Simulation summary

We ran HSE06 ΔSCF on r2SCAN geometries on an O atom (neighbours Zn at 1.92 Å (which has 4 O), Zn at 2.06 Å (4 O), In at 2.13 Å (5 O), In at 2.37 Å (6 O); 2.03 Å from the defect) at an O vacancy (charge +2; the missing O was bonded to 1 In and 3 Zn; nearest metals Zn at 2.2 Å, In at 2.2 Å, Zn at 2.3 Å, Zn at 2.3 Å and In at 2.8 Å) in amorphous InGaZnO_x (In/Ga/Zn molar ratio 5/1/3) (remark: not checked against measurements; a learned potential made the glass; without the cell's charged background, about 0.2 eV higher per unit of positive charge) and found that its core-level O 1s binding-energy shift (relative to its element's mean in the defect-free film) is 0.72 eV.
We ran HSE06 ΔSCF on an O atom (bonded to 1 Si at 1.59 Å and 1 Zn at 1.88 Å with an angle of 134°; 1.7 Å from the defect's centre; 0.7 Å into the amorphous InGaZnO4 from the interface) at interstitial H (charge +1; 2.5 Å into the amorphous InGaZnO4 from the interface) in a stack of amorphous SiO2 film on amorphous InGaZnO4 (remark: atoms' shifts narrowly missed their lab check; one small model of the interface) and found that its core-level O 1s binding-energy shift (relative to the same atom without the defect) is 0.53 eV.
When an O atom (neighbours Ga at 1.84 Å (which has 4 O), In at 2.14 Å (5 O), In at 2.15 Å (6 O)) in amorphous In-Ga oxide (In:Ga = 2:1) (defect-free, quenched sample 6) is calculated with LAK ΔSCF on r2SCAN geometries (remark: not checked against measurements; a learned potential made the glass), the core-level O 1s binding-energy shift (relative to its element's mean in the defect-free film) is -0.05 eV.
We ran r2SCAN ΔSCF on an O atom (neighbours In at 2.10 Å (which has 5 O), In at 2.15 Å (5 O), In at 2.16 Å (6 O); 2.56 Å from the defect) at interstitial H (charge -1; as H on metal; nearest metals In at 1.8 Å, Ga at 2.3 Å, Ga at 2.5 Å, In at 3.0 Å and In at 3.1 Å) in amorphous InGaO_x (In/Ga = 1/2) (remark: not checked against measurements; a learned potential made the glass; usually not the lowest form at this charge; without the cell's charged background, about 0.2 eV higher per unit of positive charge) and found that its core-level O 1s binding-energy shift (relative to its element's mean in the defect-free film) is -1.21 eV.
We ran r2SCAN ΔSCF on HSE06 geometries on an O atom (bonded to 1 Si at 1.68 Å and 2 Hf at 2.15 to 2.40 Å; bonded to the added Si; 1.3 Å into the amorphous HfO2 from the interface) at an In dangling bond (backed by two As and one O) with Si in place of the In (charge +1; spin moment 1 μB; 0.1 Å into the InAs from the interface) in a stack of HfO2 on In-terminated InAs(001) (remark: atoms' shifts narrowly missed their lab check; one small model of the interface; the mean of any spin-split line) and found that its core-level O 1s binding-energy shift (relative to the same atom without the defect) is 1.35 eV.
We ran HSE06 ΔSCF on r2SCAN geometries on a Li–Cu defect pair (Li(i)–Cu(Zn)) in wurtzite ZnO (No. 186) (charge 0, atom: O with 1 Cu at 1.85 Å, 3 Zn at 1.99 to 2.02 Å and 1 Li at 2.17 Å, 1.8 Å from the defect) (remark: such values missed their lab check) and found that its core-level O 1s binding-energy shift (relative to the perfect crystal) is 0.30 eV.
We ran RPBE ΔSCF on r2SCAN+rVV10 geometries on an O atom (bonded to C, and to Ta of the surface; one of 4 alike) of intact adsorbed dicobalt hexacarbonyl tert-butylacetylene on TaN(100) (cubic, clean, distorted) (coverage 0.65 per nm²) (remark: not checked against measurements; the thin slab distorts; the surface is metastable, as it has a lower form; a lower magnetic state wasn't used; partly dissociated, with a bond stretched by over 18%; the slab is probably too thin, so it may be 0.4 eV off) and found that its core-level O 1s binding-energy shift (relative to O bonded to C in gaseous CCTBA, after adding the adsorbate-free surface's work function) is -4.17 eV.
We ran PBEsol ΔSCF on HSE06 geometries on an O atom (bonded to 2 Si at 1.62 to 1.65 Å with an angle of 137°; 2.3 Å from the defect's centre; 1.9 Å into the amorphous SiO2 from the interface) at a Si dangling bond (backed by three O) with added Br (charge 0; 2.9 Å into the amorphous SiO2 from the interface) in a stack of SiO2/Si(001) interface (remark: atoms' shifts narrowly missed their lab check; one small model of the interface) and found that its core-level O 1s binding-energy shift (relative to the same atom without the defect) is 0.28 eV, its initial-state part of the O 1s shift (relative to the same atom without the defect) is 0.32 eV and its final-state (screening) part of the O 1s shift (relative to the same atom without the defect) is -0.04 eV.